PtTe (R-3m), sheet, 2 layers; PBE+SOC; work function 4.49 eV